DFT results

According to PBEsol, Mn₈FeCoGa₂ (P1̄) (remark: doubtful) has a ΔH_mix relative to Mn₄FeGa (C2/m) and Mn₄CoGa (C2/m) of 0.750 meV/atom, a Poisson's ratio from the Hill-averaged bulk and shear moduli of 0.305, a longitudinal wave velocity of the polycrystalline aggregate of 5.942 km/s, a speed of sound (shear waves, polycrystal) of 3.146 km/s and a θD from elastic constants of 468.5 K.